Calculated properties

With r²SCAN+rVV10, we obtain for the (100) surface of TlNbOI4 [C2] an IP of 6.1 eV.

Calculations on a PbMo2O11Se2(100) slab [No. 2] with r2SCAN yield an IP of 7.4 eV.

Calculations on a CdCu2GeSe2S2(100) slab [No. 5] with r2SCAN yield an IP of 5.0 eV.

Calculations on an orthorhombic LuLaO3(100) slab with r2SCAN yield an IP of 5.5 eV.

With r2SCAN, we obtain for a Rb3TaO8(101) slab [No. 121] an IP of 3.8 eV.

With r2SCAN, we obtain for a cubic Sc2O3(111) slab [No. 206] an IP of 6.4 eV.

Calculations on a spinel MgLu2Se4(100) slab with r²SCAN+rVV10 yield an IP of 5.8 eV.

With r2SCAN, we obtain for a Bi3Li3Si2O10(010) slab [No. 7] an IP of 5.0 eV.